| Formula | Symmetry | Method | Onset of direct absorption at 1 per μm [eV] | Calculated onset above band gap [eV] | Onset of direct absorption at 10 per μm [eV] | Direct absorption at 589 nm [per μm] | Efficiency of an ideal solar cell 0.5 μm thick by direct absorption [%] |
|---|---|---|---|---|---|---|---|
| CmHAt2 | P63/mmc | r²SCAN+rVV10 shifted to the HSE06 gap | 3.51 | 0.16 | 3.80 | 0.00 | 1.3 |